{"formula": "w-AlN with 4.17% P on the anion sublattice", "case": "unstrained Al48P2N46 supercell", "xc": "DFT-HSE06", "remark": "the same calculation in r2SCAN+rVV10 missed its lab check", "optical permittivity perpendicular to c": 4.32, "optical permittivity along c": 4.57}